Computed values

When the W(CH$_3$)Cl$_4$* + H* → WCl$_4$* + CH$_4$* step on the (110) surface of W is calculated with harmonic transition-state theory on r²SCAN+rVV10//rev-vdW-DF2 (remark: the same calculation in rev-vdW-DF2 missed its lab check on barriers; the path may rise further; only an estimate, as no saddle converged), the log10 of the site-normalized forward rate constant in s⁻¹ at unit coverages, 200 °C is -2.8, the log10 of the site-normalized forward rate constant in s⁻¹ at unit coverages, 300 °C is 0.0, the log10 of the site-normalized forward rate constant in s⁻¹ at unit coverages, 400 °C is 2.0 and the log10 of the reverse rate constant in s⁻¹ at 300 °C, per site at unit coverages is 0.7.

We ran harmonic transition-state theory on optB88-vdW//rev-vdW-DF2 on the reaction Mo(CH3C(O)CHC(CH2)O)* → Mo* + CH3C(O)CHC(CH2)O* on Mo(321) (remark: the same calculation in rev-vdW-DF2 missed its lab check on barriers) and found that its lg(k$_{fwd}$/s⁻¹) at 200 °C is 4.4, its lg(k$_{fwd}$/s⁻¹) at 300 °C is 5.8, its lg(k$_{fwd}$/s⁻¹) at 400 °C is 6.8 and its log10 of the reverse rate constant in s⁻¹ at 300 °C, per site at unit coverages is 5.4.

We ran harmonic transition-state theory on rev-vdW-DF2 on the elementary step RuF₄* → RuF₃* + F* on the Ru/Si-terminated (110) surface of RuSi in the CsCl structure type (remark: this method missed its lab check on barriers; the barrier may be too low, as DFT didn't follow the whole path; the barrier may be far too high, as the path may not begin at the reactant's lowest pose) and found that its lg(k$_{fwd}$/s⁻¹) at 200 °C is 6.3, its lg(k$_{fwd}$/s⁻¹) at 300 °C is 7.6, its lg(k$_{fwd}$/s⁻¹) at 400 °C is 8.5 and its log10 of the reverse rate constant in s⁻¹ at 300 °C, per site at unit coverages is 1.4.

When the reaction Al(Me-amd)(CH3)* → Al(CH3)* + Me-amd* on Ru(10-15) (Me-amd: N,N'-dimethylacetamidinate) is calculated with harmonic transition-state theory on RPBE//rev-vdW-DF2 (remark: no saddle, as the path falls straight to the products), the lg(k$_{fwd}$/s⁻¹) at 200 °C is 13.0, the lg(k$_{fwd}$/s⁻¹) at 300 °C is 13.1, the lg(k$_{fwd}$/s⁻¹) at 400 °C is 13.1 and the log10 of the reverse rate constant in s⁻¹ at 300 °C, per site at unit coverages is 6.8.

When the reaction HCl* → Cl* + H* on Rh(111) precovered with 6.0 I per nm² (1.01 nm² cell) is calculated with harmonic transition-state theory on r²SCAN+rVV10//rev-vdW-DF2 (remark: the same calculation in rev-vdW-DF2 missed its lab check on clean surfaces' barriers; the slab's lower magnetic state isn't used), the lg(k$_{fwd}$/s⁻¹) at 200 °C is 11.5, the lg(k$_{fwd}$/s⁻¹) at 300 °C is 11.5, the lg(k$_{fwd}$/s⁻¹) at 400 °C is 11.6 and the log10 of the reverse rate constant in s⁻¹ at 300 °C, per site at unit coverages is 5.9.

When *SiH$_2$CH$_3$ → *SiHCH$_3$ + *H on the Co/Si-terminated CoSi$_2$(110) facet is calculated with harmonic transition-state theory on RPBE//rev-vdW-DF2, the lg(k$_{fwd}$/s⁻¹) at 200 °C is 11.8, the lg(k$_{fwd}$/s⁻¹) at 300 °C is 12.1, the lg(k$_{fwd}$/s⁻¹) at 400 °C is 12.3 and the log10 of the reverse rate constant in s⁻¹ at 300 °C, per site at unit coverages is 12.0.

When the reaction Al(N(CH3)2)2(EtCp)* → Al(N(CH3)2)(EtCp)* + N(CH3)2* on Al-terminated RuAl(100) is calculated with harmonic transition-state theory on rev-vdW-DF2 (remark: this method missed its lab check on barriers), the lg(k$_{fwd}$/s⁻¹) at 200 °C is 4.2, the lg(k$_{fwd}$/s⁻¹) at 300 °C is 5.8, the lg(k$_{fwd}$/s⁻¹) at 400 °C is 7.0, the log10 of the reverse rate constant in s⁻¹ at 300 °C, per site at unit coverages is 9.6 and the log10 of the fraction of gas-phase collisions with the surface that lead to reaction at 300 °C is 0.0.

We ran harmonic transition-state theory on rev-vdW-DF2 on PH$_2$(ads) → PH(ads) + H(ads) on Al-terminated θ-phase CuAl$_2$(001) (remark: this method missed its lab check on barriers) and found that its lg(k$_{fwd}$/s⁻¹) at 200 °C is 9.0, its lg(k$_{fwd}$/s⁻¹) at 300 °C is 9.6, its lg(k$_{fwd}$/s⁻¹) at 400 °C is 10.1 and its log10 of the reverse rate constant in s⁻¹ at 300 °C, per site at unit coverages is 5.5.